{"compound": "Ti11Se4", "space_group": "C2/m", "system": "(001) surface plane, half a layer of Se termination above 2 Ti", "method": "r2SCAN meta-GGA", "WF [eV]": 3.97}
{"compound": "TiW4B6", "space_group": "Cmmm", "system": "(110) surface plane, B termination above W, B and Ti", "method": "r2SCAN meta-GGA", "WF [eV]": 4.65}